Calculated properties

Ba2Ag3BiSb4 (P-4m2)
functional: r2SCAN+rVV10
intraband plasma frequency: 3.95 eV
root-mean-square Fermi velocity: 9.90 ×10⁵ m/s
product of electrical resistivity ρ and carrier mean free path λ: 32.3 ×10⁻¹⁶ Ω m²
lowest plasma frequency ω$_p$: 0.54 eV
max. plasma freq.: 4.82 eV
resistivity × MFP along the best axis: 21.7 ×10⁻¹⁶ Ω m²

C9H12O4 (P1)
functional: r2SCAN+rVV10
formation enthalpy: -0.38 eV/atom

monoclinic V$_3$SI$_3$Br$_4$ (No. 8)
functional: r2SCAN+U+rVV10
electron effective mass: 7.10 m_e

rhombohedral Sr$_7$CaMnTi$_7$O$_{24}$ (No. 160)
functional: r2SCAN+U
VB1–VB2 splitting in the spin channel of the VBM: 0.00 eV

Hf2FeCoPt2Al2 (P-4m2)
functional: DFT (r2SCAN)
J$_s$: 0.16 T
spin polarization at the Fermi level: 36 %

cubic PrTi$_2$Al$_{20}$ (No. 227)
functional: DFT (r2SCAN)
CIE L*: 87
a* (CIELAB colour): 1
b*: 3
C*$_{ab}$: 3

monoclinic ordered ZnTe$_{0.5}$Se$_{0.5}$ (No. 8)
functional: r2SCAN+rVV10
m*$_h$,b: 0.17 m_e
hole effective mass at 24° from the c* axis: 0.69 m_e
hole effective mass at 24° from the a axis: 4.2 m_e

monoclinic La$_3$Y$_{13}$O$_{24}$ (No. 5)
functional: DFT (r2SCAN)
bandgap pressure coefficient α$_P$: 15.6 meV/GPa
calculated band-gap deformation potential dE_g/d ln V: -2.21 eV
calculated dE_g^dir/d ln V: -3.03 eV
bulk modulus: 141 GPa

hexagonal WCo$_7$ (No. 187)
functional: DFT (r2SCAN)
ε″ (interband, 3 eV): 26
ε″ (interband, 5 eV): 7.5

NaLiCu2O4 (Cm)
functional: hybrid DFT (HSE06)
calculated smallest valence-to-conduction band separation at the same k-point: 2.33 eV
calculated E$_g$^SOC: 2.06 eV

Ti3NbSb (P-1)
functional: DFT (r2SCAN)
average net Bader charge per Ti atom: 0.66 e
average net Bader charge per Nb atom: -0.45 e
average net Bader charge per Sb atom: -1.54 e

C11H9CuN2O6P (P-1)
functional: r2SCAN+rVV10
elastic constant C$_{11}$: 24.9 GPa
elastic constant C$_{12}$: 16.7 GPa
elastic constant C$_{13}$: 10.2 GPa
elastic constant C$_{22}$: 34.6 GPa
elastic constant C$_{23}$: 26.0 GPa
elastic constant C$_{33}$: 38.4 GPa

hexagonal Sr$_5$In$_6$ (No. 187)
functional: DFT (r2SCAN)
Fermi-level density of states: 0.46 per eV per atom

Fe2OF2 (C2/c)
functional: r2SCAN+U
VB1–VB2 splitting in the spin channel of the VBM: 0.00 eV

YNi2Cu (R-3m)
functional: DFT (r2SCAN)
width of the hyperbolic frequency range: 0.00 eV
interband ε$_2$ averaged over 800–2500 nm: 35

hexagonal YAuSb (No. 194)
functional: DFT (r2SCAN)
maximum ρλ over the transport axes: 518 ×10⁻¹⁶ Ω m²